{"compound": "CsCl-type LiPb", "system": "neutral Li-site vacancy, Pb-rich limit, 32-atom supercell", "method": "PBE+D3", "remark": "doubtful", "formation energy [eV]": 0.3}
{"compound": "Sc2InAl3N6", "space_group": "P31m, #157", "system": "(10-10) face, 4.9 Å thick film", "method": "PBEsol", "ionization energy [eV]": 4.4}
{"compound": "Heusler LiPd2Ge", "system": "Au on the Pd site, 1/16 substitution", "method": "LDA", "remark": "doubtful: it includes the strain energy of another functional's geometry", "substitution energy [eV]": 0.7}
{"compound": "LiScTaS4", "space_group": "P2/m, #10", "method": "PBEsol", "lattice constant a [Å]": 6.074, "lattice constant b [Å]": 3.470, "lattice constant c [Å]": 6.362, "β of the conventional cell [°]": 106.5}
{"compound": "Se", "space_group": "Pm-3m", "method": "PBEsol", "lattice constant a [Å]": 2.787, "density [g/cm³]": 6.060, "mean distance to the nearest neighbour [Å]": 2.787, "mean distance from Se to its 6 nearest neighbours [Å]": 2.787, "experiment": "Se (hexagonal chains, P3121): density 4.81 g/cm³ (298 K)"}
{"compound": "beta-Si3N4", "space_group": "P63/m", "system": "(0001) surface, 7.3 Å film", "method": "LAK", "ionization energy [eV]": 6.0}
{"compound": "LaCo2GeSi", "space_group": "I4mm, #107", "system": "(100) face, 6.0 Å thick film", "method": "PET-OMAD-S (machine-learned potential)", "surface energy [J/m2]": 1.7}
{"compound": "NaBiO2", "space_group": "C2/c", "system": "(001) surface, 9.6 Å film", "method": "PBE", "computed smallest direct gap [eV]": 1.946}